First-principles data

At the r²SCAN level, a Zn atom (neighbours O at 1.85, 1.96, 1.99 and 2.04 Å; nearest metal In at 3.08 Å; 3.91 Å from the defect) at interstitial H (charge 0; as H on metal; nearest metals Zn at 1.7 Å, Zn at 1.7 Å, Ga at 3.0 Å, Zn at 3.3 Å and In at 3.4 Å) in amorphous InGaZnO₄ with a low mass density of 5.53 g cm⁻³ (remark: a learned potential made the glass; the structure isn't a minimum in HSE06; the isotropic part lacks core polarization; this form is never the stable one in HSE06) shows a ⁶⁷Zn isotropic hyperfine parameter A_iso of 11.7 MHz, a ⁶⁷Zn HFC tensor principal value of least magnitude of 8.8 MHz, a principal ⁶⁷Zn HFCC (middle in magnitude) of 10.4 MHz and a principal ⁶⁷Zn hyperfine coupling constant of largest magnitude of 15.8 MHz.